Computed values

Calculations on melt-quenched amorphous Hf$_{17.3}$Y$_{12.6}$Al$_4$Ti$_{2.2}$O$_{63.9}$ with r²SCAN+rVV10 (remark: a learned potential made the glass; this method failed its lab check; its conductivities tend to be low) yield a 100 K thermal conductivity by the Allen-Feldman (AF) method of 0.415 W m⁻¹ K⁻¹, a 150 K thermal conductivity by the Allen-Feldman (AF) method of 0.577 W m⁻¹ K⁻¹, a 200 K thermal conductivity by the Allen-Feldman (AF) method of 0.697 W m⁻¹ K⁻¹, a 250 K thermal conductivity by the Allen-Feldman (AF) method of 0.783 W m⁻¹ K⁻¹, a 400 K thermal conductivity by the Allen-Feldman (AF) method of 0.919 W m⁻¹ K⁻¹ and a 500 K thermal conductivity by the Allen-Feldman (AF) method of 0.961 W m⁻¹ K⁻¹.

Calculations on amorphous As22Ge15Te63 with r²SCAN+rVV10 (remark: a learned potential made the glass; its conductivities tend to be high) yield a 300 K min. thermal conductivity (Cahill-Pohl) of 0.25 W m⁻¹ K⁻¹, a high-temperature limit of the Cahill-Pohl minimum thermal conductivity of 0.25 W m⁻¹ K⁻¹, a longitudinal speed of sound of 2.25 km/s and a transverse sound speed c$_T$ of 1.22 km/s.

Calculations on melt-quenched amorphous Al$_{20.1}$Mg$_{10.7}$Si$_{5.3}$Y$_{4.9}$O$_{58.9}$ with r2SCAN meta-GGA (remark: a learned potential made the glass) yield a dielectric constant κ (static) of 9.353.

With r²SCAN+rVV10, we obtain for amorphous H50B20N18C12 at 1.810 g/cm³ (remark: a learned potential made the glass; the glass is under strong stress; this method failed its lab check; its conductivities tend to be low) an Allen-Feldman thermal conductivity at 300 K of 1.00 W m⁻¹ K⁻¹ and a 300 K thermal diffusivity of 0.459 mm²/s.